Formula & Case & Functional & Remark & Result \\
\hline
N on O's site with added F near the interface of amorphous Al2O3 on amorphous InGaZnO4 & 2.5 Å into the amorphous InGaZnO4 from interface 1 & DFT-r2SCAN & one site in one model; a metastable level in HSE06; the glass itself may hold the carrier; includes a wider rearrangement of the stack; the same calculation in HSE06 missed its lab check & +2/+1 trap level above the valence band edge of amorphous InGaZnO$_{4}$ 0.71 eV \\
W_Ga-H complex near the a-SiO$_{2}$/a-InGaZnO$_{4}$ interface & a-InGaZnO$_{4}$ side of interface 1, d = 0.3 Å & TASK & one site in one model; the passivant doesn't stay bonded at the defect; an unsure charge correction; its depth differs with its charge; not checked against measurements & +4/+3 trap level above the valence band edge of amorphous InGaZnO$_{4}$ 1.10 eV \\
C on O's site near the interface of amorphous HfO2 on amorphous InGaZnO4 & 3.7 Å into the amorphous InGaZnO4 from interface 2 & HISS & one site in one model; a metastable level in HSE06; includes a wider rearrangement of the stack; an unsure charge correction; the same calculation in HSE06 missed its lab check & +5/+4 trap level above the valence band edge of amorphous InGaZnO$_{4}$ 1.44 eV \\